Simulation summary

Calculations on rhombohedral Mo₃TlFr₂F₁₂ (space group R3̄m) with r²SCAN+U yield a convex hull distance ΔE_hull of 3 meV/atom, a D_calc of 5.55 g/cm^3 and a formation energy with SOC of -2.765 eV atom⁻¹.
With r²SCAN+U, we obtain for orthorhombic Ni₂O₇S (space group Pmn2₁) a stiffness coefficient c44 of 49.4 GPa, a stiffness coefficient c55 of 17.5 GPa and a stiffness coefficient c66 of 54.2 GPa.
With r2SCAN meta-GGA, we obtain for tetragonal Rb (space group I4₁/amd) a CIE L* of 93, a colour parameter a* of -1, a b* of 7 and a CIELAB chroma C* of 7.
Calculations on orthorhombic CdTbFrSe₃ (space group Cmcm) with r²SCAN+rVV10 yield an a-axis hole mass m_h,a of 0.37 m_e, a hole mass parallel to the c-axis of 1.4 m_e and a hole eff. mass (b direction) of 4.2 m_e.
With r2SCAN meta-GGA, we obtain for orthorhombic AuScY₂ (space group Imm2) a zz component of the Sc electric-field-gradient tensor in its principal axis system of 3.99 ×10²¹ V/m², a Sc-site field-gradient asymmetry parameter of 0.13, an unsigned quadrupole coupling constant (QCC) of Sc of 21.2 MHz and a max. NQR freq. (Sc) of 4.54 MHz.
Calculations on monoclinic VCsHP₃O₁₀ (space group C2/c) with r²SCAN+U yield a T_ord (mean field) of 2.1 K, a Curie–Weiss temperature of -2.6 K, a magnon band width of 0.60 meV, a maximum magnon velocity v_max of 0.40 km s⁻¹ and a min. magnon speed of 0.05 km s⁻¹.
Calculations on TaVB4 (space group P6/mmm) with r2SCAN meta-GGA yield a density of states at the Fermi level with spin-orbit coupling of 0.35 per eV per atom and a binding energy per atom relative to free atoms (SOC included) of 6.88 eV atom⁻¹.
With r²SCAN with spin–orbit coupling, we obtain for cubic Sr₃SbCl₃ (space group Pm3̄m) a spin-orbit splitting energy Δ_0 of the valence band of 0.49 eV, a valence-band spin splitting Δ_v of 0.00 meV, a VB spin-splitting coefficient α of 0.00 eV Å, a spin-orbit split-off energy of the conduction band of 0.007 eV and a conduction-electron spin splitting of 0.00 meV.
Calculations on hexagonal PtScGe (space group P6₃mc) with r2SCAN meta-GGA yield a free-carrier plasma energy without interband screening of 4.82 eV, a minimum unscreened plasma energy over polarizations of 4.73 eV, an energy of the lowest plasmon mode of 15.81 eV, a solar absorptance at zero transmittance of 50 %, a visible transmittance T_vis at a film thickness of 10 nm of 26 % and a width of the hyperbolic frequency range of 0.00 eV.
With r²SCAN+rVV10, we obtain for cubic PtFr₂Cl₆ (space group Fm3̄m) a V/N of 30.5 Å³ per atom.
With r2SCAN meta-GGA, we obtain for orthorhombic AlAu₈Hf₂ (space group Immm) an average Bader charge of Hf of 1.96 e, an average Bader charge of Au of -0.74 e and an average Bader charge of Al of 1.98 e.
Calculations on monoclinic UPo₃ (space group P2₁/m) with r²SCAN+rVV10 (remark: One compound that might be among its lowest competing phases, U11Po20 (structure by analogy, space group P4, with 31 atoms in its primitive cell), went uncalculated, so the energy above the hull may be too low) yield a convex hull distance ΔE_hull of 80 meV/atom.